Simulation summary

formula	case	theory	remark	result
Al2O3	La migration by the vacancy mechanism, corundum, on Al's site, paired with a vacancy of Al, charge -3	RPA+ on r²SCAN's orbitals	The lowest form has the vacancy as far from the guest as the definition allows, so they may repel, and be kept together only by the definition; this method missed its lab check	energy barrier for migration in three dimensions 2.84 eV
4H-CSi	N–vacancy pair moving on the C sublattice, -1 charge state	CCSD(T) embedded in RPA+	The region's orbitals weren't clearly set apart from the rest in both structures, so the two regions may not be alike; this method missed its lab check	(0 0 1) in-plane migration barrier 3.86 eV